Q: What does r²SCAN give for Au2Hf (#139) (at 6 GPa)?
A: The lattice parameter a is 3.506 Å, the c-axis lattice parameter is 8.633 Å, the crystal density is 17.91 g/cm³, the mean nearest-neighbour distance is 2.864 Å, the shortest bond length from Hf to its first coordination sphere is 2.869 Å and the maximum first-shell Hf–neighbour separation r_max is 2.872 Å.
When Au2Hf (MoSi2 type, I4/mmm) at ambient pressure is measured, a = 3.52 Å.

Q: What does PET-MAD-S 1.6 (machine-learned potential) give for Sn3Bi2Sb6 (#160)?
A: The volume per atom is 31.2 Å³/atom.